Computed values

| formula | system | functional | remark | result |
|---|---|---|---|---|
| low-density amorphous InGaZnO4 (mass density 4.75 g/cm³) containing an H_i defect | charge 0, H coordinated to Zn at 1.57 Å, nearest-neighbour O of H at 2.65 Å | DFT-r2SCAN | a learned potential made the glass | Bader charge of H -0.16 e |
| single H atom inserted into amorphous MoN | in one cell, at the highest saddle of the easiest endless path, with nearby atoms N 1.39, Mo 1.91, Mo 1.91 Å away | DFT-r2SCAN | a learned potential made the glass | Bader charge on H -0.06 e; approximate partial atomic volume of hydrogen 1.2 Å^3; maximum host-atom displacement (Mo atom) 0.38 Å |
| H_O (one H on an O site) in amorphous In-Ga-Zn oxide with In:Ga:Zn = 1:3:6 | charge state 0, H bonded to Ga (1.73 Å) and Zn (1.73 Å), closest O 2.61 Å away from H | DFT-r2SCAN | a learned potential made the glass | Bader charge of H -0.43 e |
| single H atom inserted into amorphous Ti35Al15N50 | in one cell, at the most stable site, with nearby atoms Al 1.72, Al 1.87, Ti 2.24 Å away | DFT-r2SCAN | a learned potential made the glass | Bader charge on H -0.81 e; approximate partial atomic volume of hydrogen -3.0 Å^3; maximum host-atom displacement (Al atom) 0.29 Å |